DFT results

We ran PBEsol ΔSCF on r2SCAN+rVV10 geometries on an F atom (in C5HF6O2; bonded to C; one of 6 alike) of reacted hexafluoroacetylacetone (enol) (split into C5HF6O2 (on Sn) and H (on O)) on bare (110) surface of rutile SnO2 (coverage 0.78 × 10¹⁴ cm⁻²) (remark: not checked against measurements; other products may be lower) and found that its ΔEB(F 1s) vs. F bonded to C in gas-phase Hhfac, mean of 6 alike atoms is -0.90 eV.